Simulation summary

According to GGA-PBE, Cd₂SSe in P4̄m2, No. 115 ((001) in-plane biaxial strain of -3.6%) has an out-of-plane strain normal to (001) of 4.866 %.
At the PBE+D3(BJ) level, CuZnCl₄ in P4̄m2, No. 115 ((001) in-plane biaxial strain of -2.25%) shows an out-of-plane strain normal to (001) of 2.971 %.